{"formula": "O3-NaScO2", "sg": "R-3m", "xc": "r2SCAN", "shear modulus [GPa]": 79, "Young's modulus [GPa]": 194}